Computed values

We ran PBEsol+U+V (U and V by linear response) on Rb2FeF4 in I4/mmm (element: Fe) and found that its maximum local magnetic moment (PBEsol+U+V) is 3.38 Bohr magnetons.
We ran PBEsol+U+V (U and V by linear response) on CrSbO4 in I41md (element: Cr) and found that its maximum local magnetic moment (PBEsol+U+V) is 2.46 Bohr magnetons.
We ran PBEsol+U+V (U and V by linear response) on TaMoO4 in I41md (element: Mo) and found that its maximum local magnetic moment (PBEsol+U+V) is 1.63 Bohr magnetons.
We ran PBEsol+U+V (U and V by linear response) on CaVHO2 in P4/mmm (element: V) and found that its maximum local magnetic moment (PBEsol+U+V) is 1.29 Bohr magnetons.
We ran PBEsol+U+V (U and V by linear response) on spinel cadmium chromite in Fd-3m (element: Cr) and found that its maximum local magnetic moment (PBEsol+U+V) is 2.54 Bohr magnetons.
When BaTcO3 in Pm-3m (element: Tc) is calculated with PBEsol+U+V (U and V by linear response), the maximum local magnetic moment (PBEsol+U+V) is 1.60 Bohr magnetons.
When CoSO4 (cobalt sulfate) in I-4 is calculated with PBEsol+U+V (U and V by linear response), the maximum local magnetic moment (PBEsol+U+V) is 2.54 Bohr magnetons.
When K2CoPdF6 in P4/mmm (element: Pd) is calculated with PBEsol+U+V (U and V by linear response), the maximum local magnetic moment (PBEsol+U+V) is 2.58 Bohr magnetons.
We ran PBEsol+U+V (U and V by linear response) on MnSO4 (manganese sulfate) in Cmcm and found that its maximum local magnetic moment (PBEsol+U+V) is 4.23 Bohr magnetons.
When KNiCoF6 in P2/m (element: Co) is calculated with PBEsol+U+V (U and V by linear response), the maximum local magnetic moment (PBEsol+U+V) is 3.02 Bohr magnetons.
When Ac2CoMnO6 in C2/m (element: Co) is calculated with PBEsol+U+V (U and V by linear response), the maximum local magnetic moment (PBEsol+U+V) is 2.95 Bohr magnetons.
When CoF3 (cobalt trifluoride) in C2/c (element: Co) is calculated with PBEsol+U+V (U and V by linear response), the maximum local magnetic moment (PBEsol+U+V) is 3.04 Bohr magnetons.